Simulation summary

Q: What does r2SCAN with HSE06 band edges give for Al(i) in hexagonal La2O3 (P-3m1) (remark: r2SCAN misplaces the host's 4f levels; a lower state may be missing; a charge may not be stable; the host's gap may be too narrow)?
A: The (3+/+) charge transition level above the VBM is 4.10 eV and the (3+/+) charge transition level below the CBM is 1.19 eV.

Q: What does HSE06 give for an N dangling bond (back-bonded to two Si atoms) with added H near the Si3N4/Si(001) interface (d_int = 4.4 Å (in a-Si3N4, from interface #1)) (remark: one site in one model; a lower structure may be missing; not checked against measurements)?
A: The binding energy (positive if bound) relative to interstitial H 4.3 Å into the amorphous Si3N4 (Fermi level at the VBM of Si) is 1.63 eV, the binding energy (positive if bound) relative to interstitial H 4.3 Å into the amorphous Si3N4 (Fermi level at mid-gap of Si) is 1.63 eV and the binding energy (positive if bound) relative to interstitial H 4.3 Å into the amorphous Si3N4 (Fermi level at the CBM of Si) is 1.63 eV.

Task: estimate the r2SCAN+rVV10 result for Cu(111)-supported Ru5 cluster (lowest in energy among the heaped or upright isomers) (remark: its magnetic state differs between methods).
Answer: shortest Ru-Ru bond length in the cluster 2.39 Å, nearest-neighbour distance to surface Cu 2.50 Å, total Bader charge of the cluster 0.14 e, net spin magnetisation of the cluster by Hirshfeld partitioning 7.9 μB and cluster adhesion energy referenced to the unrelaxed gas-phase cluster in its supported shape (positive means bound) 9.35 eV

Q: What does RPBE//rev-vdW-DF2 give for C2H2 bound to the (001) face of β-Mo2N terminated by both molybdenum and nitrogen (remark: the same calculation in rev-vdW-DF2 missed its lab check)?
A: The adsorption energy E_ads (negative = bound) is -1.91 eV and the formation energy w.r.t. CH4(g) + H2(g) is 2.62 eV.